Calculated properties

Crystal	Space group	Method	Mean distance d_avg of the 3 nearest atoms from the Mg site [angstrom]
ordered Mg₀.₅Hg₀.₅S	P2₁/m	r2SCAN+rVV10	2.428